Calculated properties

crystal; symmetry; case; method; remark; result; observed
Si; -; Au on a lattice site, ground-state structure at each charge state q; r2SCAN meta-GGA; the spin is unsure; "(+1/0) thermodynamic transition level above the valence band edge 0.17 eV; pressure dependence of the (+1/0) level above EV, d(ET − EV)/dP -1 meV/GPa; pressure dependence of the (+1/0) level depth below EC, d(EC − ET)/dP -17 meV/GPa"; Si (Fd-3m): defect level above the valence band 0.35 eV (for Au, deep donor)
BiReO4; Cmcm; r2SCAN structure, axes a < c < b; r2SCAN + Boltzmann transport with a constant mean free path; not checked against measurements; "transverse Lorentz-force magnetoresistance Δρ/ρ (mean over three axes, B × MFP = 100 T nm) 0.74 %; transverse Lorentz-force magnetoresistance Δρ/ρ (mean over three axes, B × MFP = 1000 T nm) 27 %; longitudinal orbital magnetoresistance Δρ/ρ at Bℓ = 100 T nm, averaged over three axes 0.68 %; longitudinal orbital magnetoresistance Δρ/ρ at Bℓ = 1000 T nm, averaged over three axes 11 %"; -
amorphous In-Ga oxide (In:Ga = 1:2); -; "In atom (neighbours O at 2.10, 2.14, 2.19, 2.23, 2.28 and 2.41 Å; H at 2.05 Å; nearest metal Ga at 3.13 Å; 2.05 Å from the defect) at an O vacancy holding two H (charge +1; as two H on metals; the missing O was bonded to 1 In and 2 Ga; nearest metals Ga at 1.8 Å, In at 2.4 Å, In at 3.1 Å, Ga at 3.3 Å and Ga at 3.4 Å)"; LAK on r2SCAN geometries; "a learned potential made the glass; the isotropic part lacks core polarization; this form is never the stable one in HSE06"; "¹¹⁵In Fermi contact hyperfine coupling -106 MHz; smallest-magnitude eigenvalue of the In-115 hyperfine matrix -82.0 MHz; ¹¹⁵In hyperfine coupling tensor principal component (intermediate in magnitude) -112 MHz; largest-magnitude principal value of the ¹¹⁵In hyperfine tensor -123 MHz"; -
gas-phase dissociative ionization e⁻ + BMe(OMe) → BMe + OCH3⁺ (rearranged) + 2 e⁻; -; -; CCSD(T)//ωB97X-D3(BJ); not checked against measurements; thermodynamic threshold energy at 0 K 11.74 eV; -
gaseous SnOF2; -; name: difluorooxotin; r2SCAN-D4//ωB97X-D3(BJ); not checked against measurements; "vertical ionization potential 11.07 eV; adiabatic IP 10.69 eV; VEA 1.80 eV; electron affinity (adiabatic) 3.14 eV; negative-ion vertical detachment energy 3.97 eV"; -
0°-aligned BN/BN bilayer (bottom layer Ab, top layer Bc); -; in-plane lattice strained -4% along both axes, site letters run upward, cations lowercase and anions uppercase; r2SCAN+rVV10; not checked against measurements; "interlayer distance between facing atomic planes 3.280 Å; change in electrostatic potential from the bottom vacuum to the top vacuum 94.7 mV; rigid-layer shear mode frequency 34.5 1/cm; ω_LBM (rigid layers) 88.5 1/cm; change in average atomic-site electrostatic potential from the bottom layer to the top layer 93.0 mV; interlayer electron transfer (bottom to top) -2.51 ×10¹² cm⁻²"; -
an antiparallel bilayer of PtSe2 sliding from AbC AcB to AbC BaC stacking; -; under a vertical pressure of 2 GPa, sites lettered from the bottom, anions in capitals; HSE06-D3(BJ) on r2SCAN+rVV10 geometries; not checked against measurements; "change in the potential step ΔV = V(vacuum above) − V(vacuum below) -242.1 mV; switchable out-of-plane polarization P_2D (half the absolute change in dipole per area) 1.072 pC/m"; -
low-density non-crystalline InGaZnO4 (mass density 4.75 g/cm³); -; Zn atom (bonded to 4 O at 1.90 to 2.21 Å), pristine, quenched model 2; HSE06 on r2SCAN geometries; "such values missed their lab check; a learned potential made the glass"; ⁶⁷Zn quadrupolar coupling constant C_Q 37.7 MHz; -